AlN(0001), with OH on three in four of the top Al atoms and H2O on the rest, Br atom (no bond to the surface; accepting 3 H bonds from O) of reacted HBr (split into Br (with no bond to the surface) and H (on O)), coverage 1.00 per nm² by PBEsol ΔSCF on r²SCAN+rVV10 geometries (remark: its lab check passed, but had no case like this; the slab has an unscreened polarization field; the surface is metastable, as it has a lower form; the slab's own field lowers the top's lines by roughly 0.55 eV against the substrate's; other products may be lower) → Br 3d5/2 BE (vs. E_vac of the adsorbate-free surface, one-point calibration to experiment) 72.84 eV
amorphous SiO₂ surface with OSiMe3 and OH densities of 2.1 and 2.1 nm⁻², respectively, Br atom (bonded to Hf; Br-Hf 2.50 Å; one of 2 alike) of intact adsorbed HfBr4, at a coverage of 0.69/nm² by r²SCAN ΔSCF on r²SCAN+rVV10 geometries (remark: its lab check passed, but had no case like this; one small patch, and a learned potential made the glass; the surface is metastable, as it has a lower form) → Br 3d5/2 BE (vs. E_vac of the adsorbate-free surface, one-point calibration to experiment) 73.75 eV